[HSE06 hybrid DFT] TiTa2NbC4 (titanium tantalum niobium carbide) (space group Pmm2): mean atomic volume = 10.8 Å3/atom
[r2SCAN meta-GGA] KPt2Se3 (potassium platinum selenide) (space group R-3m): mean atomic volume = 25.7 Å3/atom
[DFT (PBEsol)] RbCs2TeH (space group P4/mmm): mean atomic volume = 37.3 Å3/atom
[HSE06 hybrid DFT] Mg3Hf2ZrIr3Al3 (space group Imm2): mean atomic volume = 16.3 Å3/atom